According to HSE06@PBE, a 2D slab of AlTe (aluminium monotelluride) has an ionization potential of 5.1 eV.

At the HSE06 hybrid DFT level, a 2D slab of HfTiS6 (biaxial in-plane strain ε = -2%) (remark: doubtful) shows an ionization potential of 6.1 eV.

At the DFT (PBE) level, a 2D slab of SnSe2 (tin(IV) selenide) (constrained to the SnS2 lattice) shows an ionization potential of 5.6 eV.

According to DFT (PBEsol), a 2D slab of Sn2GeSe6 has an ionization potential of 5.8 eV.

At the HSEsol level, a 2D slab of Sc2SSe2 shows an ionization potential of 7.0 eV.

At the HSE06 hybrid DFT level, a sheet of CrPSe4 (+1.5% biaxial strain in its plane) shows an ionization potential of 6.1 eV.

According to DFT (PBEsol), a 2D slab of PbSnCl4 (uniaxially strained by +4% along a shortest lattice vector) has an ionization potential of 6.6 eV.

At the PBE0@PBE level, a sheet of PbO shows an ionization potential of 5.8 eV.